PBE+D3(BJ) run on InGa3TeSe3 (P3m1, no. 156), neutral V_{Se} defect (site 1 of 3), 32-atom supercell, -2.4% in-plane biaxial strain, (0001)-oriented in the ordered crystal's frame finished: calculated electronic gap between occupied and empty levels = 0.087 eV